Sr3CaZr4O12 (P-42m) by HSE06 -> ΔH_f -3.44 eV per atom
LaPdSi (P63/mmc) by LDA (remark: doubtful: it includes the strain energy of another functional's geometry) -> ΔH_f -0.90 eV per atom
SrRh2O6 (P-31m) by MACE-MPA-0 (machine-learned potential) -> ΔH_f -1.33 eV per atom
ScGeSe3 (Cmc21) by LDA (remark: doubtful: it includes the strain energy of another functional's geometry) -> ΔH_f -0.91 eV per atom
SrZrSbAsO8 (Cm) by PBEsol -> ΔH_f -2.13 eV per atom
HfZr3Ti4As4 (Amm2) by PBEsol -> ΔH_f -1.04 eV per atom
SrNiAgGe (P4/nmm) by PBEsol -> ΔH_f -0.34 eV per atom
NiPdAuZn3 (I4/mmm) by SevenNet-0 (machine-learned potential) (remark: doubtful: it relaxed to a cell whose proportions differ from the given one's by over 8%) -> ΔH_f -0.36 eV per atom
V3Ga2N (P4132) by PBEsol -> ΔH_f -0.70 eV per atom
Cd2SiGePAs3 (P1) by PBEsol -> ΔH_f -0.09 eV per atom
Cu2InAlTe4 (I-42m) by r²SCAN+SOC (remark: doubtful: it includes the strain energy of another functional's geometry) -> ΔH_f -0.38 eV per atom
In3Ga2P3Sb2 (Cm) by PBEsol -> ΔH_f -0.16 eV per atom
Au2CuIn (I4/mmm) by PBEsol -> ΔH_f -0.10 eV per atom
Zr2Pt2AlBi (I-42d) by PBEsol -> ΔH_f -0.91 eV per atom
Co3Cu5 (R-3m) by r2SCAN -> ΔH_f 0.08 eV per atom
In2PAs (P-6m2) by MS-B86bl (remark: doubtful: it includes the strain energy of another functional's geometry) -> ΔH_f 0.06 eV per atom
TiNbAl3Pt3 (Pmm2) by LDA (remark: doubtful: it includes the strain energy of another functional's geometry) -> ΔH_f -0.67 eV per atom
Sc3RuGa2Al3 (P-62m) by r2SCAN -> ΔH_f -0.74 eV per atom
MnAs2F12 (P-1), sheet, 1 layer by r²SCAN+rVV10 -> ΔH_f -2.43 eV per atom
Mg4SiGeO8 (F-43m) by PBEsol -> ΔH_f -2.63 eV per atom
In2Al3Ga3P6Sb2 (Cm) by vdW-DF2 (remark: doubtful: it includes the strain energy of another functional's geometry) -> ΔH_f -0.32 eV per atom
gamma2-Cr5Al8 by LDA (remark: doubtful: it includes the strain energy of another functional's geometry) -> ΔH_f 0.04 eV per atom; vs experiment: formation enthalpy = -197 kJ/mol (γ2)
Sn2Ge8Se5STe4 (Amm2) by PBEsol -> ΔH_f -0.20 eV per atom
RuCo2Rh3Al6 (Pmm2) by SCAN (remark: doubtful: it includes the strain energy of another functional's geometry) -> ΔH_f -1.05 eV per atom
KAuTe (P63/mmc) by optB88-vdW -> ΔH_f -0.69 eV per atom
La2AgCu (Pmn21) by PET-MAD-S 1.6 (machine-learned potential) (remark: doubtful: it relaxed to a cell whose proportions differ from the given one's by over 8%) -> ΔH_f -0.20 eV per atom
Mg3Ga (R-3m) by PBEsol -> ΔH_f -0.09 eV per atom
Hg4Tl8TeSeO2 (C2/m) by MS0 -> ΔH_f -0.25 eV per atom
Br4ICl3 (Imm2) by r²SCAN+D3(BJ) -> ΔH_f -0.29 eV per atom
IrPt3 (Pm-3m) by PET-OMat-S (machine-learned potential) -> ΔH_f 0.08 eV per atom
Ti3RhZn2 (P4mm) by SevenNet-0 (machine-learned potential) -> ΔH_f -0.43 eV per atom
Zr2Nb2C3 (C2/m) by RPA@r²SCAN -> ΔH_f -0.83 eV per atom